First-principles data

With PBE, we obtain for the (11-20) surface of GaAl2P3 (P3m1) (3.9 Å film) (remark: doubtful: it includes the strain energy of another functional's geometry) a surface energy γ of 0.67 J/m².

Calculations on Al₄Se₃S (P3m1, #156) with r2SCAN+D3(BJ) yield a calculated widest band gap in the vicinity of the Fermi level of 1.549 eV and a calculated energy gap between occupied and unoccupied states of 1.549 eV.

With PBE, we obtain for the (111) surface of NaTl-type LiCd (Fd-3m) (11.6 Å film) a surface energy γ of 0.60 J/m².

With PET-OMat-S (machine-learned potential), we obtain for CSi₃ (P3m1, #156) a mean atomic volume of 14.8 Å³ per atom.

With WC, we obtain for the (100) surface of marcasite-type FeSe₂ (11.8-Å-thick slab) (remark: doubtful: it includes the strain energy of another functional's geometry) a surface energy γ of 1.78 J/m².

With revTPSS, we obtain for Pt₃IrSi₄ (Cm, #8) an electronic density of states near the Fermi level (within about 0.4 eV) of 0.227 states/eV per atom.

With PBEsol, we obtain for the (010) surface of TiGeSi (P2₁/c, #14) (9.8-Å-thick slab) a mean distance to the closest neighbouring atom of 2.515 Å, a height difference between the highest and lowest nuclei in the film of 8.818 Å and a shortest nearest-neighbor distance of 2.403 Å.

With SevenNet-0 (machine-learned potential), we obtain for HfZr₂SnO₈ (P-42m, #111) (remark: doubtful: the cell and its end members may not have kept one structure) a mixing energy relative to HfZr₃O₈ and HfSn₃O₈ in the P-42m structure of -6.266 meV atom⁻¹.